At the r²SCAN+rVV10 level, BaSeF (Cmce, #64) shows an average volume per atom of 25 A^3/atom.
At the r²SCAN level, V6SnSi (Pm-3) shows an average volume per atom of 14 A^3/atom.
According to r²SCAN, the Er-Cu-Al compound Er₆Cu₁₆Al₇ (Fm-3m, #225) has an average volume per atom of 16 A^3/atom.
At the r²SCAN level, ZrBe3 (Pmmn) shows an average volume per atom of 12 A^3/atom.